Q: What does rev-vdW-DF2 give for W₃SSe₅ (#8)?
A: The formation energy is -0.44 eV atom⁻¹.